Calculated properties

AM05 run on RbK₃Na₄S₄ (I4mm, #107) (remark: doubtful) finished: directionally averaged hole effective mass (harmonic mean) = 1.517 m0
BLYP run on MgHgF4 (P4/mmm) (remark: doubtful) finished: directionally averaged hole effective mass (harmonic mean) = 2.658 m0
HLE17 run on SnPbSi2Se6 (P312) finished: directionally averaged hole effective mass (harmonic mean) = 1.462 m0
r²SCAN run on Cu₂InGaO₄ (C2/m, #12) (remark: doubtful) finished: directionally averaged hole effective mass (harmonic mean) = 2.935 m0
r²SCAN run on K2OsO2Br2Cl2 (Fmmm) (remark: doubtful) finished: directionally averaged hole effective mass (harmonic mean) = 2.002 m0
LDA run on Li₂MgPbSe₃S (P1, #1) finished: directionally averaged hole effective mass (harmonic mean) = 0.482 m0
TASK run on Cs2PbCl3I (I4mm) finished: directionally averaged hole effective mass (harmonic mean) = 0.540 m0
HSE run on Al₄PN₃ (Pm-3m, #221) finished: directionally averaged hole effective mass (harmonic mean) = 0.420 m0, isotropic shear modulus μ (Hill approximation) = 166.6 GPa, modulus of elasticity (Hill average) = 392.5 GPa, frequency of the highest optical mode at Γ in the computed cell = 719.2 cm^-1, Poisson's ratio (Hill) = 0.178, longitudinal sound velocity v_l (polycrystalline) = 10.80 km/s
AK13 run on NbRuAs (F-43m, #216) finished: directionally averaged hole effective mass (harmonic mean) = 0.651 m0
GGA-PBEsol run on Hf4Ir4BiSb3 (P-43m) finished: directionally averaged hole effective mass (harmonic mean) = 0.236 m0, isotropic shear modulus μ (Hill approximation) = 71.93 GPa, modulus of elasticity (Hill average) = 188.4 GPa, frequency of the highest optical mode at Γ in the computed cell = 198.4 cm^-1, energy relative to the composition-weighted average of HfIrSb and HfIrBi in their F-43m forms = 2.357 meV per atom, Poisson's ratio (Hill) = 0.309
vdW-DF3-opt2 run on Cs2RbNbSe3Te (Cm) finished: directionally averaged hole effective mass (harmonic mean) = 1.871 m0, energy relative to the composition-weighted average of Rb₃NbSe₃Te and Cs₃NbSe₃Te in their R3m forms = 2.445 meV per atom
r²SCAN run on HgZn3Se3Te (Pmm2) finished: directionally averaged hole effective mass (harmonic mean) = 0.197 m0
LDA run on BaSrTlTaO₆ (F-43m, #216) (remark: doubtful) finished: directionally averaged hole effective mass (harmonic mean) = 0.617 m0
GGA-PBEsol run on Ca₄BiTe₂I (I4/mmm, #139) finished: directionally averaged hole effective mass (harmonic mean) = 0.361 m0, isotropic shear modulus μ (Hill approximation) = 21.78 GPa, modulus of elasticity (Hill average) = 54.13 GPa, stiffness matrix element C11 = 86.87 GPa, stiffness matrix element C12 = 12.26 GPa
r2SCAN+D3(BJ)-ATM run on Sb₄S₅ (P2₁, #4) finished: directionally averaged hole effective mass (harmonic mean) = 1.505 m0
r2SCAN+rVV10 run on InGaBP₃ (Cm, #8) finished: directionally averaged hole effective mass (harmonic mean) = 0.237 m0